| Crystal | Symmetry | Functional | Result | measured |
|---|---|---|---|---|
| CaNi₃Sb₂ | C2/m, #12 | DFT (r2SCAN) | shear modulus 38 GPa; Young's modulus 101 GPa | - |
| Ga2S3 | R-3m | hybrid DFT (HSE06) | calculated band gap 1.01 eV | Ga2S3 (α): optical gap = 3.42 eV (77 K) |